r2SCAN meta-GGA run on NbPd6Zn in P4/mmm finished: interband ε2 (3 eV) = 20, interband ε2 (5 eV) = 7.0
r2SCAN meta-GGA run on BaMg3In3 in Pmmn finished: resistivity times mean free path along worst axis = 50.0 ×10⁻¹⁶ Ω m²
r2SCAN meta-GGA run on Sc5Ta in Amm2 finished: elastic constant (C11) = 126 GPa, elastic constant (C12) = 34.7 GPa, elastic constant (C13) = 47.7 GPa, elastic constant (C22) = 134 GPa, elastic constant (C23) = 48.2 GPa, elastic constant (C33) = 114 GPa
r2SCAN meta-GGA run on YMg9Pd3 in C2/m finished: calculated band gap = 0.00 eV
r2SCAN meta-GGA run on Sc4Co2NiGa in R-3m finished: states at the Fermi level per eV per atom of its element (Sc 3d) = 0.43, states at the Fermi level per eV per atom of its element (Co 3d) = 0.21, states at the Fermi level per eV per atom of its element (Ni 3d) = 0.27, states at the Fermi level per eV per atom of its element (Ga 4s) = 0.013, states at the Fermi level per eV per atom of its element (Ga 4p) = 0.095
r2SCAN meta-GGA run on Ag2Se2O7 in P21/c finished: calculated least direct gap = 0.99 eV
r²SCAN+rVV10 shifted to the HSE06 gap run on Mn2NbTe3 in P21/m finished: refractive index at long wavelengths = 3.39, electronic permittivity = 11.5, refractive index at 589 nm = 4.01, birefringence at long wavelengths = 0.881, birefringence at 589 nm = 1.549, onset of direct absorption at 1 per μm = 1.50 eV
r²SCAN+U+rVV10 run on Cs4CaMn3Cl12 in Im-3m finished: mean spins with what they induce (Mn) = 5 μB
r2SCAN meta-GGA run on Er2Cu(SO4)2(TeO3)2 in P-1 finished: bulk over shear modulus = 1.62, longitudinal sound speed = 4.45 km/s, transverse sound speed = 2.59 km/s, mean sound speed = 2.87 km/s, Debye temperature = 363 K, minimum lattice thermal conductivity = 0.96 W/(m K)
r2SCAN meta-GGA run on ScNpO3 in Pnma finished: electron density of states mass = 8.9 m_e, effective density of conduction states at 300 K = 6.6e+20 per cm³, distance to the next conduction band of its spin = 0.00 eV, hole mass = 29 m_e, hole density of states mass = 23 m_e, effective density of valence states at 300 K = 2.8e+21 per cm³
r2SCAN meta-GGA run on Sc2TiGaN in P4/mmm finished: reflectance (450 nm) = 52 %, reflectance (550 nm) = 53 %, reflectance (633 nm) = 48 %, reflectance (650 nm) = 47 %
r2SCAN meta-GGA run on cesium bismuth molybdate in P-3 finished: mean Bader basin volume (Cs) = 36.8 Å³, mean Bader basin volume (Bi) = 18.0 Å³, mean Bader basin volume (Mo) = 11.8 Å³, mean Bader basin volume (O) = 19.9 Å³
r2SCAN meta-GGA run on Sc4NiAu2Zn in R-3m finished: plasma frequency = 4.50 eV, rms Fermi velocity = 4.82 ×10⁵ m/s, resistivity times mean free path = 12.1 ×10⁻¹⁶ Ω m², lowest plasma frequency = 4.13 eV, highest plasma frequency = 4.67 eV, resistivity times mean free path along best axis = 11.3 ×10⁻¹⁶ Ω m²
r2SCAN meta-GGA run on Y2Ni in C2/m finished: mean Bader basin volume (Y) = 22.8 Å³, mean Bader basin volume (Ni) = 28.0 Å³
r2SCAN meta-GGA run on BiPdPtO6 in P-31c finished: quadrupole coupling size (O) = 9.07 MHz, highest NQR line (O) = 2.72 MHz
r²SCAN+rVV10 run on Tl3BeCl5 in I4/mcm finished: calculated band gap = 3.90 eV
HSE06 hybrid DFT run on Sr4ScRh2O9 in P321 finished: calculated least direct gap = 1.66 eV
r2SCAN meta-GGA run on CoPdPt14 in Amm2 finished: states at the Fermi level per eV per atom of its element (Co 3d) = 0.64, states at the Fermi level per eV per atom of its element (Pd 4d) = 1.45, states at the Fermi level per eV per atom of its element (Pt 5d) = 1.50
r²SCAN+U+rVV10 run on TlMnVBr6 in C2 finished: field gradient Vzz (Tl) = -4.13 ×10²¹ V/m², field gradient's asymmetry (Tl) = 0.31, field gradient Vzz (Mn) = 0.55 ×10²¹ V/m², field gradient's asymmetry (Mn) = 0.58, quadrupole coupling size (Mn) = 4.37 MHz, highest NQR line (Mn) = 1.24 MHz
r²SCAN+U run on Na2FeH2F8 in C2/m finished: formation energy = -2.32 eV per atom
r2SCAN meta-GGA run on La3ScAl2O9 in P-3m1 finished: electrons per atom (filled shells, Al 3p) = 0.6, band centre from the valence band top (filled shells, Al 3p) = -3.68 eV, electrons per atom (filled shells, O 2p) = 5.0, band centre from the valence band top (filled shells, O 2p) = -2.07 eV
r2SCAN meta-GGA run on LaY2RhAl3Si2 in Amm2 finished: permittivity at 633 nm (ε1) = 10, permittivity at 633 nm (ε2) = 21
r2SCAN meta-GGA run on Gd2Si4CN6 in P21/c finished: elastic constant (C44) = 109 GPa, elastic constant (C55) = 117 GPa, elastic constant (C66) = 95.4 GPa, elastic constant (C15) = -12.7 GPa, elastic constant (C25) = 10.8 GPa, elastic constant (C35) = -7.9 GPa
r2SCAN meta-GGA run on Sr2AgSi2 in C2/m finished: plasma frequency = 2.45 eV, rms Fermi velocity = 3.59 ×10⁵ m/s, resistivity times mean free path = 31.7 ×10⁻¹⁶ Ω m², lowest plasma frequency = 1.65 eV, highest plasma frequency = 3.17 eV, resistivity times mean free path along best axis = 22.0 ×10⁻¹⁶ Ω m²